Calculated properties

At the r2SCAN+rVV10 level, monoclinic PSbSn (space group Cm, no. 8) shows a bare intraband plasma frequency ħω_p of 3.30 eV, a lowest bare plasma energy over all polarisations of 2.32 eV, a lowest volume plasmon energy E_p of 15.39 eV, a solar absorptance α_s (opaque) of 40 %, a T_lum (film thickness 10 nm) of 16 % and a hyperbolic bandwidth of 0.00 eV.
According to r2SCAN meta-GGA, orthorhombic Cu2MgY2 (space group Cmmm, no. 65) has a bare intraband plasma frequency ħω_p of 4.15 eV, a lowest bare plasma energy over all polarisations of 2.60 eV, a lowest volume plasmon energy E_p of 12.12 eV, a −ε′/ε″ (633 nm) of 0.46, a solar absorptance α_s (opaque) of 35 % and a T_lum (film thickness 10 nm) of 35 %.
According to r2SCAN meta-GGA, In6GaSn (space group P-1) has a bare intraband plasma frequency ħω_p of 8.87 eV, a lowest bare plasma energy over all polarisations of 8.35 eV, a lowest volume plasmon energy E_p of 11.66 eV, a −ε′/ε″ (633 nm) of 1.3, a solar absorptance α_s (opaque) of 14 % and a T_lum (film thickness 10 nm) of 12 %.
According to r2SCAN meta-GGA, Y3Ru3Zn8 (space group Immm) has a bare intraband plasma frequency ħω_p of 3.10 eV, a lowest bare plasma energy over all polarisations of 2.47 eV, a lowest volume plasmon energy E_p of 13.98 eV, a −ε′/ε″ (633 nm) of 0.41, a solar absorptance α_s (opaque) of 34 % and a T_lum (film thickness 10 nm) of 22 %.
At the r2SCAN meta-GGA level, tetragonal Al8CuSc2 (space group P4/mmm, no. 123) shows a bare intraband plasma frequency ħω_p of 4.82 eV, a lowest bare plasma energy over all polarisations of 3.49 eV, a lowest volume plasmon energy E_p of 15.65 eV, a solar absorptance α_s (opaque) of 39 %, a T_lum (film thickness 10 nm) of 15 % and a hyperbolic bandwidth of 0.00 eV.
At the r2SCAN meta-GGA level, La2IrPt3Si4 (space group P-4m2) shows a bare intraband plasma frequency ħω_p of 3.95 eV, a lowest bare plasma energy over all polarisations of 2.31 eV, a lowest volume plasmon energy E_p of 16.41 eV, a solar absorptance α_s (opaque) of 48 %, a T_lum (film thickness 10 nm) of 32 % and a hyperbolic bandwidth of 0.00 eV.
At the r2SCAN meta-GGA level, trigonal Al2C2Hf3Ta (space group P3m1, no. 156) shows a bare intraband plasma frequency ħω_p of 3.66 eV, a lowest bare plasma energy over all polarisations of 2.85 eV, a lowest volume plasmon energy E_p of 18.75 eV, a solar absorptance α_s (opaque) of 49 %, a T_lum (film thickness 10 nm) of 31 % and a hyperbolic bandwidth of 0.00 eV.
At the r2SCAN meta-GGA level, orthorhombic AsRhY (space group Pnma, no. 62) shows a bare intraband plasma frequency ħω_p of 2.77 eV, a lowest bare plasma energy over all polarisations of 2.01 eV, a lowest volume plasmon energy E_p of 17.97 eV, a solar absorptance α_s (opaque) of 54 %, a T_lum (film thickness 10 nm) of 29 % and a hyperbolic bandwidth of 0.00 eV.
At the r2SCAN+rVV10 level, cubic CaLa3P4 (space group Pm-3m, no. 221) shows a bare intraband plasma frequency ħω_p of 2.89 eV, a lowest volume plasmon energy E_p of 10.54 eV, a solar absorptance α_s (opaque) of 68 %, a T_lum (film thickness 10 nm) of 59 % and an average interband dielectric loss factor ε″ over the 800–2500 nm band of 6.7.
At the r2SCAN meta-GGA level, tetragonal CoMnSi2 (space group P4/mmm, no. 123) shows a bare intraband plasma frequency ħω_p of 4.14 eV, a lowest bare plasma energy over all polarisations of 3.96 eV, a lowest volume plasmon energy E_p of 23.94 eV, a solar absorptance α_s (opaque) of 51 %, a T_lum (film thickness 10 nm) of 30 % and a hyperbolic bandwidth of 0.00 eV.
At the r2SCAN meta-GGA level, B2 PtZr shows a bare intraband plasma frequency ħω_p of 6.92 eV, a lowest volume plasmon energy E_p of 2.68 eV, an energy width of the transparent range above the plasmon of 0.00 eV, a −ε′/ε″ (633 nm) of 1.2, a solar absorptance α_s (opaque) of 33 % and a T_lum (film thickness 10 nm) of 50 %.
At the r2SCAN meta-GGA level, CaAlGe (space group Pnma) shows a bare intraband plasma frequency ħω_p of 3.69 eV, a lowest bare plasma energy over all polarisations of 2.39 eV, a lowest volume plasmon energy E_p of 13.93 eV, a solar absorptance α_s (opaque) of 48 %, a T_lum (film thickness 10 nm) of 27 % and a hyperbolic bandwidth of 0.00 eV.
At the r2SCAN meta-GGA level, tetragonal Ge3Ir4Sr2Zr (space group P-4m2, no. 115) shows a bare intraband plasma frequency ħω_p of 3.02 eV, a lowest bare plasma energy over all polarisations of 2.16 eV, a lowest volume plasmon energy E_p of 14.97 eV, a solar absorptance α_s (opaque) of 52 %, a T_lum (film thickness 10 nm) of 35 % and a hyperbolic bandwidth of 0.00 eV.
At the r2SCAN meta-GGA level, hexagonal MgZn4Zr (space group P6/mmm, no. 191) shows a bare intraband plasma frequency ħω_p of 5.23 eV, a lowest bare plasma energy over all polarisations of 4.94 eV, a lowest volume plasmon energy E_p of 14.27 eV, a solar absorptance α_s (opaque) of 47 %, a T_lum (film thickness 10 nm) of 24 % and a hyperbolic bandwidth of 0.00 eV.
According to r2SCAN meta-GGA, hexagonal In2Y (space group P6/mmm, no. 191) has a bare intraband plasma frequency ħω_p of 4.68 eV, a lowest bare plasma energy over all polarisations of 4.24 eV, a lowest volume plasmon energy E_p of 12.76 eV, a solar absorptance α_s (opaque) of 40 %, a T_lum (film thickness 10 nm) of 18 % and a hyperbolic bandwidth of 0.00 eV.
At the r2SCAN meta-GGA level, RhIr2 (space group P-3m1) shows a bare intraband plasma frequency ħω_p of 9.73 eV, a lowest bare plasma energy over all polarisations of 9.30 eV, a −ε′/ε″ (633 nm) of 0.73, a solar absorptance α_s (opaque) of 19 %, a T_lum (film thickness 10 nm) of 9 % and a hyperbolic bandwidth of 0.00 eV.
According to r2SCAN meta-GGA, tetragonal NbZr (space group P4/nmm, no. 129) has a bare intraband plasma frequency ħω_p of 5.82 eV, a lowest bare plasma energy over all polarisations of 4.76 eV, a lowest volume plasmon energy E_p of 12.01 eV, a −ε′/ε″ (633 nm) of 0.46, a solar absorptance α_s (opaque) of 34 % and a T_lum (film thickness 10 nm) of 25 %.
At the r2SCAN meta-GGA level, Sc6Au5Zn (space group Cmmm) shows a bare intraband plasma frequency ħω_p of 3.69 eV, a lowest bare plasma energy over all polarisations of 3.31 eV, a lowest volume plasmon energy E_p of 12.29 eV, a −ε′/ε″ (633 nm) of 0.32, a solar absorptance α_s (opaque) of 43 % and a T_lum (film thickness 10 nm) of 50 %.
At the r2SCAN meta-GGA level, rhombohedral CuRu2Y4 (space group R-3m, no. 166) shows a bare intraband plasma frequency ħω_p of 3.21 eV, a lowest bare plasma energy over all polarisations of 2.85 eV, a lowest volume plasmon energy E_p of 11.10 eV, a −ε′/ε″ (633 nm) of 0.19, a solar absorptance α_s (opaque) of 42 % and a T_lum (film thickness 10 nm) of 26 %.
According to r2SCAN meta-GGA, tetragonal As3GaPt4Sr2 (space group P-4m2, no. 115) has a bare intraband plasma frequency ħω_p of 4.24 eV, a lowest bare plasma energy over all polarisations of 2.79 eV, a lowest volume plasmon energy E_p of 14.29 eV, a −ε′/ε″ (633 nm) of 0.24, a solar absorptance α_s (opaque) of 43 % and a T_lum (film thickness 10 nm) of 38 %.
According to r2SCAN meta-GGA, TaNiRuPd (space group Pmmm) has a bare intraband plasma frequency ħω_p of 4.11 eV, a lowest bare plasma energy over all polarisations of 3.56 eV, a lowest volume plasmon energy E_p of 9.33 eV, a solar absorptance α_s (opaque) of 38 %, a T_lum (film thickness 10 nm) of 9 % and a hyperbolic bandwidth of 0.00 eV.
According to r2SCAN meta-GGA, CaAlB14 (space group Imma) has a bare intraband plasma frequency ħω_p of 2.62 eV, a lowest bare plasma energy over all polarisations of 2.12 eV, a lowest volume plasmon energy E_p of 0.92 eV, an energy width of the transparent range above the plasmon of 0.00 eV, a solar absorptance α_s (opaque) of 70 % and a T_lum (film thickness 10 nm) of 74 %.
According to r2SCAN meta-GGA, tetragonal Ge2LaPtZn (space group P4/nmm, no. 129) has a bare intraband plasma frequency ħω_p of 4.42 eV, a lowest bare plasma energy over all polarisations of 2.42 eV, a lowest volume plasmon energy E_p of 13.66 eV, a solar absorptance α_s (opaque) of 44 %, a T_lum (film thickness 10 nm) of 23 % and a hyperbolic bandwidth of 0.00 eV.
At the r2SCAN meta-GGA level, Y3PtCu3 (space group Imm2) shows a bare intraband plasma frequency ħω_p of 3.85 eV, a lowest bare plasma energy over all polarisations of 3.53 eV, a lowest volume plasmon energy E_p of 12.54 eV, a −ε′/ε″ (633 nm) of 0.84, a solar absorptance α_s (opaque) of 37 % and a T_lum (film thickness 10 nm) of 42 %.
At the r2SCAN meta-GGA level, orthorhombic HfMo6Ta5 (space group Immm, no. 71) shows a bare intraband plasma frequency ħω_p of 7.06 eV, a lowest bare plasma energy over all polarisations of 6.62 eV, a lowest volume plasmon energy E_p of 14.77 eV, a −ε′/ε″ (633 nm) of 0.17, a solar absorptance α_s (opaque) of 33 % and a T_lum (film thickness 10 nm) of 28 %.
At the r2SCAN meta-GGA level, orthorhombic Ag4Sc2Si4Y (space group Immm, no. 71) shows a bare intraband plasma frequency ħω_p of 2.89 eV, a lowest bare plasma energy over all polarisations of 2.02 eV, a lowest volume plasmon energy E_p of 14.37 eV, a solar absorptance α_s (opaque) of 50 %, a T_lum (film thickness 10 nm) of 21 % and a hyperbolic bandwidth of 0.00 eV.
According to r2SCAN meta-GGA, monoclinic AgAl5Ga4 (space group C2/m, no. 12) has a bare intraband plasma frequency ħω_p of 9.19 eV, a lowest bare plasma energy over all polarisations of 7.92 eV, a lowest volume plasmon energy E_p of 14.50 eV, a −ε′/ε″ (633 nm) of 2.6, a solar absorptance α_s (opaque) of 9 % and a T_lum (film thickness 10 nm) of 9 %.
According to r2SCAN+rVV10, tetragonal Ba2NRh (space group P4/mmm, no. 123) has a bare intraband plasma frequency ħω_p of 3.47 eV, a lowest bare plasma energy over all polarisations of 1.98 eV, a lowest volume plasmon energy E_p of 7.43 eV, a −ε′/ε″ (633 nm) of 0.05, a solar absorptance α_s (opaque) of 54 % and a T_lum (film thickness 10 nm) of 44 %.
At the r2SCAN meta-GGA level, rhombohedral Mo15Se19 (space group R-3c, no. 167) shows a bare intraband plasma frequency ħω_p of 0.65 eV, a lowest bare plasma energy over all polarisations of 0.51 eV, a lowest volume plasmon energy E_p of 21.01 eV, a solar absorptance α_s (opaque) of 63 %, a T_lum (film thickness 10 nm) of 37 % and a hyperbolic bandwidth of 0.00 eV.
According to r2SCAN meta-GGA, orthorhombic Mn5Sb (space group Cmmm, no. 65) has a bare intraband plasma frequency ħω_p of 3.46 eV, a lowest bare plasma energy over all polarisations of 2.50 eV, a lowest volume plasmon energy E_p of 15.46 eV, a solar absorptance α_s (opaque) of 47 %, a T_lum (film thickness 10 nm) of 28 % and a hyperbolic bandwidth of 0.00 eV.
At the r2SCAN meta-GGA level, tetragonal BaIn2Y (space group P4/mmm, no. 123) shows a bare intraband plasma frequency ħω_p of 4.14 eV, a lowest bare plasma energy over all polarisations of 3.13 eV, a lowest volume plasmon energy E_p of 9.81 eV, a −ε′/ε″ (633 nm) of 0.28, a solar absorptance α_s (opaque) of 43 % and a T_lum (film thickness 10 nm) of 26 %.
According to r2SCAN meta-GGA, tetragonal HfZn8 (space group I4/mmm, no. 139) has a bare intraband plasma frequency ħω_p of 5.45 eV, a lowest bare plasma energy over all polarisations of 5.21 eV, a lowest volume plasmon energy E_p of 13.49 eV, a −ε′/ε″ (633 nm) of 0.21, a solar absorptance α_s (opaque) of 33 % and a T_lum (film thickness 10 nm) of 13 %.